Computed values

cubic AlP, calcium at the aluminum position by DD-RSH-CAM (remark: this method missed its lab check) => highest stable charge state 1 e, lowest stable charge state -1 e